| compound | symmetry | system | method | remark | result |
|---|---|---|---|---|---|
| monoclinic zirconium dioxide | - | substitutional Nb impurity at the Zr site neighboring a substitutional Y impurity at the Zr site, charge 0, atom: Y with 7 O at 2.16 to 2.33 Å, part of the defect | HSE06 ΔSCF on r²SCAN geometries | such values missed their lab check, which had only other elements | core-level Y 3d binding-energy shift (relative to Y on Zr's site at charge -1) 0.29 eV |
| α-stannous oxide | - | substitutional Y impurity at the Sn site neighboring the H interstitial, charge 0, atom: Y with 1 H at 2.06 Å and 4 O at 2.22 to 2.23 Å, part of the defect | r²SCAN ΔSCF | such values missed their lab check, which had only other elements; less sure, as charge may have moved towards the hole | core-level Y 3d binding-energy shift (relative to Y on Sn's site at charge +1) -0.82 eV; final-state (screening) part of the Y 3d shift (relative to Y on Sn's site at charge +1) 0.11 eV |
| wurtzite AlN | P63mc | Y on Al's site next to interstitial N, charge +3, atom: Y with 6 N at 2.14 to 3.05 Å, part of the defect | r²SCAN ΔSCF | such values missed their lab check, which had only other elements; an unsure alignment | core-level Y 3d binding-energy shift (relative to Y on Al's site at charge 0) 1.93 eV; initial-state part of the Y 3d shift (relative to Y on Al's site at charge 0) 2.02 eV |
| ordered Hf0.5Zr0.5O2 | Pc, monoclinic | substitutional Ta impurity at the Hf site neighboring a substitutional Y impurity at the Hf site, polar orthorhombic phase, Hf and Zr in alternate (001) planes, charge 0, atom: Y with 7 O at 2.15 to 2.35 Å, part of the defect | PBEsol ΔSCF on r²SCAN geometries | such values missed their lab check, which had only other elements | core-level Y 3d binding-energy shift (relative to Y on Hf's site at charge -1) 0.22 eV |
| alpha-Al2O3 | R-3c | C on Al's site next to Y on Al's site, charge -1, atom: Y with 7 O at 1.97 to 2.88 Å, part of the defect | HSE06 ΔSCF on r²SCAN geometries | such values missed their lab check, which had only other elements | core-level Y 3d binding-energy shift (relative to Y on Al's site at charge 0) -0.55 eV |